Computed values

NiCo2Al (#123) | hybrid DFT (HSE06) (remark: doubtful: it relaxed to a cell whose proportions differ from the given one's by over 8%) | calculated energy band gap 0.00 eV
ordered AlAs0.2Sb0.8 (#44), P = 1 GPa | vdW-DF2 | calculated energy band gap 0.75 eV